Simulation summary

Sn2Sb2Te3S2 in #8, -3% (100) biaxial strain
functional: DFT (r2SCAN)
half-trace of the in-plane stress tensor (compression negative): -2.517 GPa

AlZnBa2 in #44, -0.75% (100) biaxial strain
functional: optB88-vdW
half-trace of the in-plane stress tensor (compression negative): -0.464 GPa

Hf2GaRbO6 in #123, +3% (110) biaxial strain
functional: DFT (r2SCAN)
half-trace of the in-plane stress tensor (compression negative): 8.799 GPa

Sr2TaNO3 in Immm, +3% biaxial strain in the (001) plane, other dimensions held
functional: DFT (PBEsol)
half-trace of the in-plane stress tensor (compression negative): 9.355 GPa

Hg2Cu4SiGeS4Se4 in #1, under biaxial strain of -2.4% in the (010) plane, other dimensions fixed
functional: DFT (PBEsol)
half-trace of the in-plane stress tensor (compression negative): -4.559 GPa

CoSn4 in P4/nbm, +1% biaxial strain in the (001) plane
functional: DFT (PBEsol)
half-trace of the in-plane stress tensor (compression negative): 1.776 GPa

HgAsSb in P3m1, +2% biaxial strain in the (0001) plane, other dimensions held
functional: DFT (PBEsol)
half-trace of the in-plane stress tensor (compression negative): 2.038 GPa

Pt4UB in #191, +1% (11-20) biaxial strain
functional: hybrid DFT (HSE06)
half-trace of the in-plane stress tensor (compression negative): 3.406 GPa

InSb in #63, -1% (100) biaxial strain
functional: MS-PBEl
half-trace of the in-plane stress tensor (compression negative): -0.855 GPa

Sc4Ba3O9 in #148, -2% (0001) biaxial strain
functional: DFT (r2SCAN)
half-trace of the in-plane stress tensor (compression negative): -6.337 GPa

MnFe4Pt3 in Pm, -2% biaxial strain in the (001) plane
functional: SevenNet-0 (machine-learned potential)
half-trace of the in-plane stress tensor (compression negative): -5.280 GPa

InPd2Mn in #225, +2% (001) biaxial strain
functional: DFT (r2SCAN)
half-trace of the in-plane stress tensor (compression negative): 1.454 GPa

PbIn4Ge3Te4 in #6, +2.25% (001) biaxial strain
functional: r²SCAN+rVV10
half-trace of the in-plane stress tensor (compression negative): 1.627 GPa

LiAs3O8 in #12, +3% (001) biaxial strain
functional: DFT (PBEsol)
half-trace of the in-plane stress tensor (compression negative): 6.175 GPa

Be3Ba3As2PH3 in #146, under biaxial strain of +2.4% in the (10-10) plane, other dimensions fixed
functional: DFT (r2SCAN)
half-trace of the in-plane stress tensor (compression negative): 3.038 GPa

2H-Ge, +3% (11-20) biaxial strain
functional: MS-PBEl
half-trace of the in-plane stress tensor (compression negative): 4.496 GPa

orthorhombic-I ZrO2 in #61, -1.6% (001) biaxial strain
functional: DFT (r2SCAN)
half-trace of the in-plane stress tensor (compression negative): -6.199 GPa

quaternary Heusler CoFeCrGe, -1.6% (001) biaxial strain
functional: r²SCAN+rVV10
half-trace of the in-plane stress tensor (compression negative): -2.007 GPa

GeSiC in I-4m2, +3% biaxial strain in the (001) plane, other dimensions held
functional: DFT (r2SCAN)
half-trace of the in-plane stress tensor (compression negative): 8.848 GPa

In4GaAsSb4 in Imm2, -1.6% biaxial strain in the (001) plane
functional: DFT (r2SCAN)
half-trace of the in-plane stress tensor (compression negative): -1.168 GPa

CuZn7 in #69, -1.5% (010) biaxial strain
functional: DFT (PBEsol)
half-trace of the in-plane stress tensor (compression negative): -1.948 GPa

Al4In2PSb5 in #8, under biaxial strain of -3.6% in the (001) plane, other dimensions fixed
functional: DFT (PBEsol)
half-trace of the in-plane stress tensor (compression negative): -5.441 GPa

Zn2GaAl in C2/m, -2.4% biaxial strain in the (001) plane
functional: DFT (PBEsol)
half-trace of the in-plane stress tensor (compression negative): -4.519 GPa

PtFeMnTi in #216, under biaxial strain of +2.25% in the (001) plane, other dimensions fixed
functional: DFT (r2SCAN)
remark: doubtful
half-trace of the in-plane stress tensor (compression negative): 6.289 GPa

Hf5N4 in #87, -3.6% (110) biaxial strain
functional: DFT (r2SCAN)
half-trace of the in-plane stress tensor (compression negative): -19.26 GPa

HfS2Br2 in #12, under biaxial strain of +4.5% in the (001) plane, other dimensions fixed
functional: r²SCAN+D3(BJ)
half-trace of the in-plane stress tensor (compression negative): 3.797 GPa

NbVRu3Si2 in R3m, +3% biaxial strain in the (0001) plane, other dimensions held
functional: DFT (r2SCAN)
half-trace of the in-plane stress tensor (compression negative): 14.61 GPa

Al5Ni2Hf in #139, -4.5% (001) biaxial strain
functional: AM05
remark: doubtful
half-trace of the in-plane stress tensor (compression negative): -13.63 GPa

monoclinic Cu2GeS3, -2% (100) biaxial strain
functional: DFT (PBEsol)
half-trace of the in-plane stress tensor (compression negative): -3.480 GPa
hole conductivity effective mass (directional harmonic mean): 0.330 m₀

monoclinic ScOF, +2% (001) biaxial strain
functional: DFT (r2SCAN)
half-trace of the in-plane stress tensor (compression negative): 5.469 GPa

COS in #160, +1% (10-10) biaxial strain
functional: rev-vdW-DF2
half-trace of the in-plane stress tensor (compression negative): 0.220 GPa

Cr3Ge in Fm-3m, +1% biaxial strain in the (111) plane, other dimensions held
functional: DFT (r2SCAN)
half-trace of the in-plane stress tensor (compression negative): 2.649 GPa